Simulation summary

Within hybrid DFT (HSE06), tetragonal Fe₂Sr₂OSe₂F₂ (space group I4/mmm, tetragonal) (at a pressure of 12 GPa) is found to have a largest spin moment on one atom of 3.458 μB.

Within DFT (r2SCAN), cubic PtCs₂H₆ (space group Fm3̄m, cubic) is found to have a calculated smallest direct gap of 4.227 eV.

Within PET-OMAD-S (machine-learned potential), monoclinic WTiC (space group Cm, monoclinic) (remark: without LO-TO splitting) is found to have a top optical phonon of 735 cm-1.

Within DFT (r2SCAN), rhombohedral RhNiF₆ (space group R3̄, rhombohedral) (-1.2% equibiaxial strain in (0001)) is found to have a strain normal to the (0001) plane of 0.942 %.